DFT results

1. GeMnO₃ in Cmcm, V_Ge⁰, supercell size: 30 atoms: PBEsol+SOC (remark: not the ground state) net spin magnetic moment per cell 25.99 μB, maximum spin magnetic moment on a single atom 4.448 μB, largest orbital moment magnitude on any atom 0.007 μB